Calculated properties

* Zr3Nb2Ge3 (P63/mcm): r2SCAN+rVV10, with faces that a learned potential relaxed and DFT didn't formation energy of a 5 nm particle, from slabs that a learned potential relaxed and DFT didn't -0.500 eV per atom
* I2PY2 (R-3m): r2SCAN+rVV10 shear modulus 19 GPa, Young's modulus 47 GPa
* full-Heusler AlCo2Mn, (110) facet: DFT (r2SCAN) surface energy 2.36 J/m2
* CrCs8F48H8Hg7 (Cm): DFT (r2SCAN) (remark: the magnetic order is undecided) largest atomic moment 1.19 μB, magnetisation 0.02 T, size of the spin polarisation at Fermi level 72 %, lead of parallel spins over the best other order 0.0 meV per magnetic atom
* CoFe (Fd-3m): DFT (r2SCAN) density 8.40 g/cm³, energy above competing phases 120 meV/atom, cohesive energy 4.79 eV/atom, states at Fermi level 0.64 per eV per atom; vs expt.: CoFe (phase not stated): density 8.3 g/cm³ (Permendur, nominal 50% Co)
* C2GaZr3 (P63/mmc): DFT (r2SCAN) surface energy of the lowest termination of the easiest face 1.98 J/m², work function of the lowest termination of the easiest face 4.50 eV
* Ce3GeTe2 (C2/m): r2SCAN+rVV10 (remark: the magnetic order is undecided) largest atomic moment 1.04 μB, magnetisation 0.00 T, size of the spin polarisation at Fermi level 0.00 %, lead of parallel spins over the best other order -1 meV per magnetic atom
* NiSbSe (P213), (100) facet, treated as non-magnetic: r2SCAN+rVV10 surface energy 0.73 J/m2
* Ag2BeSnS4 (I-4): hybrid DFT (HSE06) computed least direct gap 2.08 eV, computed band gap with spin-orbit coupling 2.07 eV
* osmium disulfide (OsS2) (Pnnm): DFT (r2SCAN) density 9.06 g/cm³, energy above competing phases 27 meV/atom, cohesive energy 5.15 eV/atom; vs expt.: OsS2 (Pa-3): cohesive energy 5.19 eV per atom; OsS2 (cubic, Pa-3): density 9.47 g/cm³
* O3PrV (Pnma): hybrid DFT (HSE06) (remark: 4f moments left out) net magnetic moment 0.00 μB/atom
* GaSeSi (R-3m): the study of doping limits (r2SCAN+rVV10, against HSE06's band edges) n-type doping limit below the conduction-band bottom -0.028 eV, p-type doping limit above the valence-band top -0.74 eV